DFT results

At the HSE06 on r²SCAN geometries level, S on P's site at the Ga core of the Lomer edge dislocation in GaP (space group F-43m) (Burgers vector 1/2⟨110⟩, line along ⟨110⟩, glide plane (001), core structure: 5/7 ring, one defect per 15.4 Å of line) (remark: the same calculation in r2SCAN missed its lab check in Si; includes the potential of a charged line, which depends on the cell; the crystal between the cell's cores is strongly sheared) shows a binding energy to the dislocation (positive = attractive) at a Fermi level 0.5 eV above the VBM of 1.00 eV and a binding energy to the dislocation (positive = attractive) at a Fermi level 1.59 eV above the VBM of 1.00 eV.
At the DFT-r2SCAN level, Si-site Be at the Si core of the 90° Lomer dislocation in SiC (space group F$\bar{4}$3m, No. 216) (Burgers vector 1/2⟨110⟩, line along ⟨110⟩, glide plane (001), core structure: 5/7 ring, one defect per 12.3 Å of line) (remark: this method missed its lab check in Si; may be much too strong, as the cell's other dislocations add to the shear; the crystal between the cell's cores is strongly sheared) shows a binding energy to the dislocation (positive = attractive) for a mid-gap Fermi level, charge state 0 at the core and -1 in the bulk of 1.36 eV, a dislocation binding energy of the defect with charge 0, positive if attractive of 2.04 eV, a dislocation binding energy of the defect with charge -1, positive if attractive of 1.38 eV and a dislocation binding energy of the defect with charge -2, positive if attractive of 0.82 eV.
At the DFT-PBEsol level, Co substituting for W at a ⟨100⟩ edge dislocation in W (space group Im$\bar{3}$m, No. 229) (⟨100⟩(011) slip system, dislocation line along ⟨011⟩, one defect every 8.9 Å along the dislocation) (remark: the same calculation in r2SCAN missed its lab check) shows a dislocation binding energy E$_b$ (E$_b$ > 0 means attraction) of 2.53 eV.
At the HSE06 on r²SCAN geometries level, N_As at the As core of the 30° Shockley partial dislocation in BAs (space group F$\bar{4}$3m, No. 216) (Burgers vector 1/6⟨112⟩, line along ⟨110⟩, glide plane (111), core structure: glide set, with its core atoms paired along the line, one defect per 13.5 Å of line) (remark: the same calculation in r2SCAN missed its lab check in Si; includes the potential of a charged line, which depends on the cell) shows a binding energy to the dislocation (positive = attractive) for a mid-gap Fermi level, charge state -2 at the core and 0 in the bulk of 2.02 eV.
At the HSE06 on r²SCAN geometries level, Pb on Si's site at the 90° Shockley partial in Si (space group Fd-3m) (Burgers vector 1/6⟨112⟩, line along ⟨110⟩, glide plane (111), core structure: glide set, with the single-period reconstruction, one defect per 15.4 Å of line) (remark: the same calculation in r2SCAN missed its lab check) shows a dislocation binding energy of the defect with charge 0, positive if attractive of 0.60 eV.
According to dielectric-dependent r²SCAN hybrid on r²SCAN geometries, N_P at the P core of the 90° Shockley partial dislocation in InP (space group F$\bar{4}$3m, No. 216) (Burgers vector 1/6⟨112⟩, line along ⟨110⟩, glide plane (111), core structure: glide set, with the double-period reconstruction, one defect per 16.7 Å of line) (remark: the same calculation in r2SCAN missed its lab check in Si) has a dislocation binding energy of the defect with charge 0, positive if attractive of 0.72 eV.
According to DFT-r2SCAN, Ti on C's site at the 90° Shockley partial in C (space group Fd-3m) (Burgers vector 1/6⟨112⟩, line along ⟨110⟩, glide plane (111), core structure: glide set, with the double-period reconstruction, one defect per 10.1 Å of line) (remark: this method missed its lab check in Si) has a binding energy to the dislocation (positive = attractive) at a Fermi level 0.01 eV above the VBM of 4.06 eV and a binding energy to the dislocation (positive = attractive) at a Fermi level 3.88 eV above the VBM of 6.19 eV.
At the DFT-r2SCAN level, Sn_Ga at the Ga core of the 90° Shockley partial dislocation in GaAs (space group F$\bar{4}$3m, No. 216) (Burgers vector 1/6⟨112⟩, line along ⟨110⟩, glide plane (111), core structure: glide set, with the double-period reconstruction, one defect per 16.0 Å of line) (remark: this method missed its lab check in Si; includes the potential of a charged line, which depends on the cell) shows a dislocation binding energy of the defect with charge +1, positive if attractive of 0.79 eV.
According to DFT-r2SCAN, Na replacing Al at a mixed edge–screw threading dislocation with an a+c Burgers vector in AlN (space group P6$_3$mc, No. 186) (b = (1/3)⟨11-23⟩, u = [0001], gliding on (1$\bar{1}$00), lowest-energy core of those found, linear defect density 1/(10.0 Å)) (remark: this method missed its lab check in Si; may not be converged with the cell's size) has a dislocation binding energy of the defect with charge -2, positive if attractive of 2.85 eV, a dislocation binding energy of the defect with charge 0, positive if attractive of 4.46 eV and a dislocation binding energy of the defect with charge -1, positive if attractive of 3.37 eV.
At the dielectric-dependent r²SCAN hybrid on r²SCAN geometries level, indium on the gallium site at the undissociated basal-plane screw dislocation in GaN (space group P6$_3$mc, No. 186) (Burgers vector 1/3⟨11-20⟩, line along ⟨11-20⟩, core structure: shuffle set, in the middle of a six-membered ring, one defect per 12.7 Å of line) (remark: the same calculation in r2SCAN missed its lab check in Si) shows a dislocation binding energy of the defect with charge 0, positive if attractive of 0.82 eV.
According to HSE06 on r²SCAN geometries, interstitial C at the 90° Shockley partial in Ge (space group Fd-3m) (Burgers vector 1/6⟨112⟩, line along ⟨110⟩, glide plane (111), core structure: glide set, with the double-period reconstruction, one defect per 16.1 Å of line) (remark: the same calculation in r2SCAN missed its lab check in Si; the core shifts or is rebuilt, so it depends on the defects' spacing; an electronic state is unsure) has a binding energy to the dislocation (positive = attractive) at a Fermi level 0.04 eV above the VBM of 1.72 eV and a binding energy to the dislocation (positive = attractive) at a Fermi level 0.61 eV above the VBM of 2.01 eV.
According to HSE06 on r²SCAN geometries, interstitial Mg at the perfect screw dislocation in BN (space group F-43m) (Burgers vector 1/2⟨110⟩, line along ⟨110⟩, lowest core structure found, one defect per 10.2 Å of line) (remark: the same calculation in r2SCAN missed its lab check in Si) has a binding energy to the dislocation (positive = attractive) for a mid-gap Fermi level, charge state 0 at the core and +2 in the bulk of 7.60 eV, a dislocation binding energy of the defect with charge +2, positive if attractive of 5.78 eV, a dislocation binding energy of the defect with charge 0, positive if attractive of 7.61 eV and a dislocation binding energy of the defect with charge -2, positive if attractive of 9.75 eV.
According to HSE06 on r²SCAN geometries, tin on the cadmium sublattice at the Te-core 30° Shockley partial dislocation in CdTe (space group F$\bar{4}$3m, No. 216) (b = 1/6⟨112⟩, ξ ∥ ⟨110⟩, slip plane (111), lowest-energy core configuration found, one defect every 18.5 Å along the line) (remark: the same calculation in r2SCAN missed its lab check in Si; includes the potential of a charged line, which depends on the cell) has an E$_{bind}$ to the dislocation, positive when bound, E$_F$ at 57% of E$_g$ from the valence band maximum, q$_{core}$ = +2 and q$_{bulk}$ = +1 of 0.89 eV, a dislocation binding energy of the defect with charge +2, positive if attractive of 1.10 eV and a dislocation binding energy of the defect with charge +1, positive if attractive of 0.70 eV.
According to dielectric-dependent r²SCAN hybrid on r²SCAN geometries, the Se vacancy at the Zn-core 30° Shockley partial in ZnSe (space group F$\bar{4}$3m, No. 216) (Burgers vector 1/6⟨112⟩, line along ⟨110⟩, glide plane (111), core structure: glide set, unreconstructed, one defect per 16.0 Å of line) (remark: the same calculation in r2SCAN missed its lab check in Si) has a binding energy to the dislocation (positive = attractive) for a mid-gap Fermi level, charge state 0 at the core and +2 in the bulk of 0.44 eV.
At the dielectric-dependent r²SCAN hybrid on r²SCAN geometries level, iron on the aluminum sublattice at the As-core 90° Shockley partial dislocation in AlAs (space group F$\bar{4}$3m, No. 216) (Burgers vector 1/6⟨112⟩, line along ⟨110⟩, glide plane (111), core structure: glide set, with the double-period reconstruction, one defect per 16.1 Å of line) (remark: the same calculation in r2SCAN missed its lab check in Si; includes the potential of a charged line, which depends on the cell) shows a dislocation binding energy of the defect with charge -1, positive if attractive of 0.88 eV.
According to RPBE on PBEsol geometries, interstitial B at the 1/2⟨111⟩ screw dislocation in Nb (space group Im-3m) (Burgers vector 1/2⟨111⟩, line along ⟨111⟩, one defect per 8.5 Å of line) (remark: the same calculation in r2SCAN missed its lab check in other metals) has a dislocation binding energy E$_b$ (E$_b$ > 0 means attraction) of 0.51 eV.